DFT results

β-Si3N4(0001) (NH2: 6.0 nm⁻², NH: 6.0 nm⁻²), etch step (*N)SnF3 + HF(g) + H2O(g) → *NH + H2O(g) + SnF4(g) (HF breaking the last Sn-N back bond, with H2O as the proton's relay; once the site has reacted with 2 HF; Sn in place of the reacting Si atom; the site also has a dative bond to *NH; the site also has a dative bond to *NH2), supercell cross-section 1.50 nm²
functional: HSE06-D3(BJ)//r2SCAN+rVV10
remark: not checked against measurements; a proton is already shared or passed in the adsorbed state
energy of co-adsorption of both molecules prior to reaction (exothermic negative): -1.37 eV

(101)-oriented α-cristobalite SiO2 with 4.9 single surface silanol groups per square nanometer, etch step (*O)SiF3 + HF(g) + MeOH(g) → *OH + CH3OH(g) + SiF4(g) (HF breaking the last Si-O back bond, with MeOH as the proton's relay; once the site has reacted with 2 HF), supercell cross-section 1.63 nm²
functional: HSE06-D3(BJ)//r2SCAN+rVV10 with a ωB97M-V cluster correction
remark: not checked against measurements
energy of co-adsorption of both molecules prior to reaction (exothermic negative): -1.19 eV
E(separated products) − E(separated reactants): -0.02 eV
reaction energy before product desorption (relative to isolated reactants): -1.12 eV
combined desorption energy of the two volatile products: 1.11 eV